DFT results

Ba2NRuZn [#123] / PBEsol+DMFT / maximum PM-phase persistent d-shell moment: 0.036 μ_B / maximum instantaneous local moment of a d shell: 1.468 μ_B / quasiparticle mass enhancement: 1.077
In2Rh [#225] / PBEsol+DMFT / maximum PM-phase persistent d-shell moment: 0.032 μ_B / maximum instantaneous local moment of a d shell: 1.109 μ_B / quasiparticle mass enhancement: 1.057
corundum-type O3V2, shear strain of +2.25% between the [0001] and [11-20] directions / PBEsol+DMFT / maximum PM-phase persistent d-shell moment: 1.673 μ_B / maximum instantaneous local moment of a d shell: 2.090 μ_B / quasiparticle mass enhancement: 4.872
MnGaAl [P42/mmc] / PBEsol+DMFT / maximum PM-phase persistent d-shell moment: 1.421 μ_B / maximum instantaneous local moment of a d shell: 2.342 μ_B / quasiparticle mass enhancement: 3.107
Ba3FeMn2O9 [#156], +1.5% (0001) biaxial strain / PBEsol+DMFT / maximum PM-phase persistent d-shell moment: 3.869 μ_B / maximum instantaneous local moment of a d shell: 4.012 μ_B
O8ScTa2V [#3], -1.5% (001) biaxial strain / PBEsol+DMFT / maximum PM-phase persistent d-shell moment: 1.943 μ_B / maximum instantaneous local moment of a d shell: 2.141 μ_B
Cu2VGaO4 [P-6m2] / PBEsol+DMFT / maximum PM-phase persistent d-shell moment: 1.898 μ_B / maximum instantaneous local moment of a d shell: 2.141 μ_B
Ni3Se4 [#227], +1% (001) biaxial strain / PBEsol+DMFT / maximum PM-phase persistent d-shell moment: 0.120 μ_B / maximum instantaneous local moment of a d shell: 1.094 μ_B / quasiparticle mass enhancement: 1.302
BaFeLaO4 [#107] / PBEsol+DMFT / maximum PM-phase persistent d-shell moment: 4.631 μ_B / maximum instantaneous local moment of a d shell: 4.664 μ_B
Cd2MnPN4 [Fmm2] / PBEsol+DMFT / maximum PM-phase persistent d-shell moment: 3.913 μ_B / maximum instantaneous local moment of a d shell: 4.021 μ_B
Ni2ScSi3 [#139] / PBEsol+DMFT / maximum PM-phase persistent d-shell moment: 0.084 μ_B / maximum instantaneous local moment of a d shell: 0.986 μ_B / quasiparticle mass enhancement: 1.100
2H-NbS2 / PBEsol+DMFT / maximum PM-phase persistent d-shell moment: 0.242 μ_B / maximum instantaneous local moment of a d shell: 1.691 μ_B / quasiparticle mass enhancement: 1.172